DFT results

r2SCAN+SOC predicts that a magnesium dopant on a zinc site (8-fold site) in Ru₉Zn₇Sb₈ (space group Fm3̄m, cubic) (1 in 7) has a density of states within about 0.4 eV of the Fermi level of 0.718 states/eV per atom. PBEsol predicts that NbMoNi₂Al₄ (space group P4̄m2, tetragonal) has a density of states within about 0.4 eV of the Fermi level of 0.861 states/eV per atom. r2SCAN gives a neutral scandium monovacancy (14-fold site) in Sc₃Ir₂Cu (space group Cmmm, orthorhombic) (24-atom cell) a density of states within about 0.4 eV of the Fermi level of 0.476 states/eV per atom. LDA gives NbSe₂ (space group P6₃/mmc, hexagonal) a density of states within about 0.4 eV of the Fermi level of 0.579 states/eV per atom. r2SCAN+SOC gives an aluminum dopant on a silicon site in La₂RhSi₃ (space group P6/mmm, hexagonal) (1 in 12) a density of states within about 0.4 eV of the Fermi level of 0.466 states/eV per atom. HSE06 gives a neutral H interstitial in Ba2TaRuO6 (space group P4/mmm) (30-atom cell) a density of states within about 0.4 eV of the Fermi level of 0.018 states/eV per atom, a net spin moment of the cell of 2 μB and a largest spin moment on one atom of 0.776 μB. HSE06 gives a titanium dopant on an yttrium site in YScPt (space group P31m, trigonal) (1 in 9) a density of states within about 0.4 eV of the Fermi level of 0.690 states/eV per atom. r2SCAN predicts that a neutral Ta-on-Nb antisite in Ta2NbW3 (space group Cmmm) (36-atom cell) has a density of states within about 0.4 eV of the Fermi level of 0.714 states/eV per atom. r2SCAN+rVV10 gives a neutral In vacancy in La3RhPt2In3 (space group P31m) (27-atom cell) a density of states within about 0.4 eV of the Fermi level of 0.688 states/eV per atom. r2SCAN gives a neutral nickel-on-gallium antisite defect in MnRuNiGa (space group F4̄3m, cubic) (32-atom cell) (remark: doubtful: the average over energy may be far from the value at the Fermi level itself, and can even change the other way) a density of states within about 0.4 eV of the Fermi level of 0.594 states/eV per atom and a spin polarisation near the Fermi level of 49.19 %. r2SCAN gives YPd₆Sb₄ (space group P6̄m2, hexagonal) a density of states within about 0.4 eV of the Fermi level of 0.422 states/eV per atom. r2SCAN+rVV10 predicts that VPt₇Ge₂ (space group I4/mmm, tetragonal) has a density of states within about 0.4 eV of the Fermi level of 0.504 states/eV per atom, a spin polarisation near the Fermi level of 29.30 % and a largest spin moment on one atom of 1.644 μB. PBEsol gives Ag substituting for In in CuIn2Bi2 (space group C2/c) (1 in 12) a density of states within about 0.4 eV of the Fermi level of 0.406 states/eV per atom. r2SCAN+SOC gives Ca4HfNb3N8 (space group R-3m) a density of states within about 0.4 eV of the Fermi level of 0.295 states/eV per atom. PBEsol predicts that a neutral O vacancy (next to 3 Cu and 1 Mg) in MgCu2O4 (space group Imma) (28-atom cell) has a density of states within about 0.4 eV of the Fermi level of 0.658 states/eV per atom, a spin polarisation near the Fermi level of -14.33 %, a net spin moment of the cell of 2.418 μB and a largest spin moment on one atom of 0.538 μB. r2SCAN predicts that S substituting for N (site 2 of 2) in TaNbN (space group Cm) (16.7% S) has a density of states within about 0.4 eV of the Fermi level of 0.464 states/eV per atom. PBEsol predicts that Sn₄Ge₃ (space group P1, triclinic) has a density of states within about 0.4 eV of the Fermi level of 0.120 states/eV per atom. r2SCAN gives a neutral barium interstitial in ordered BaGa₁.₅Al₀.₅ (space group Fmmm, orthorhombic) (24-atom cell) a density of states within about 0.4 eV of the Fermi level of 0.483 states/eV per atom. r2SCAN+D3(BJ) gives neutral oxygen in an interstitial position in Ti₂TaW₂N₅ (space group P3m1, trigonal) (40-atom cell) a density of states within about 0.4 eV of the Fermi level of 0.373 states/eV per atom. PBEsol gives a gold dopant on a palladium site in PdNi₇ (space group P4/mmm, tetragonal) (25% Au) a density of states within about 0.4 eV of the Fermi level of 1.499 states/eV per atom, a spin polarisation near the Fermi level of -63.83 %, a net spin moment of the cell of 18.35 μB and a largest spin moment on one atom of 0.694 μB. PBEsol predicts that AmSb (space group R-3m) (remark: doubtful) has a density of states within about 0.4 eV of the Fermi level of 2.256 states/eV per atom. LDA gives a neutral Pd vacancy in Y5PdCu4 (space group P4/mmm) (40-atom cell) a density of states within about 0.4 eV of the Fermi level of 0.782 states/eV per atom. r2SCAN+SOC predicts that an aluminum dopant on a zinc site in La₂ZnN₂ (space group I4/mmm, tetragonal) (1 in 5) has a density of states within about 0.4 eV of the Fermi level of 0.252 states/eV per atom. HSE06 gives a niobium dopant on a tungsten site in monoclinic WP₂ (1 in 12) a density of states within about 0.4 eV of the Fermi level of 0.237 states/eV per atom. vdW-DF-cx predicts that Sr₂ZrAlO₆ (space group I4/mmm, tetragonal) has a density of states within about 0.4 eV of the Fermi level of 0.473 states/eV per atom. LDA gives Rh3Sn (space group Pm-3m) a density of states within about 0.4 eV of the Fermi level of 1.139 states/eV per atom. r2SCAN predicts that Fe substituting for Pd in Pd2NiTe4 (space group C2/m) (1 in 8) has a density of states within about 0.4 eV of the Fermi level of 0.586 states/eV per atom. HSE12s predicts that Fe₄PdNi₇ (space group P1̄, triclinic) has a density of states within about 0.4 eV of the Fermi level of 0.236 states/eV per atom, a spin polarisation near the Fermi level of -14.68 % and a largest spin moment on one atom of 3.361 μB. SCAN gives a neutral yttrium monovacancy in YMn₂Ge₂ (space group I4/mmm, tetragonal) (25-atom cell) a density of states within about 0.4 eV of the Fermi level of 0.535 states/eV per atom, a spin polarisation near the Fermi level of -32.44 %, a net spin moment of the cell of 38.19 μB and a largest spin moment on one atom of 3.819 μB. r2SCAN+D3(BJ) gives a boron dopant on an oxygen site (6-fold site) in BaNb₄O₆ (space group P4/mmm, tetragonal) (1 in 24) a density of states within about 0.4 eV of the Fermi level of 0.233 states/eV per atom. r2SCAN predicts that Al substituting for Ga (4-fold site) in Sr2Zn4Ga3Ge (space group C222) (1 in 9) has a density of states within about 0.4 eV of the Fermi level of 0.332 states/eV per atom. PBEsol gives a neutral magnesium monovacancy in MgZrRhCu (space group F4̄3m, cubic) (32-atom cell) a density of states within about 0.4 eV of the Fermi level of 0.715 states/eV per atom.